Calculated properties

Crystal & System & Functional & Remark & Ground-state QTAIM charge of Si [e] & q$_{Bader}$(Si) with the core hole (hole charge included) [e] & ΔN$_{Bader}$ of the adsorbate (core-hole state minus ground state, overestimates charge transfer) \\
\hline
pristine β-Si$_{3}$N$_{4}$(0001) & Si atom (in C2H7Si; bonded to H and 2 C, and to N of the surface) of reacted SiHMe3 (split into C2H7Si (on N and Si) and CH3 (on Si)), surface coverage 0.67 nm⁻² & r²SCAN on r²SCAN+rVV10 geometries & the surface is metastable, as it has a lower form; other products may be lower & 2.81 & 2.06 & 0.46 \\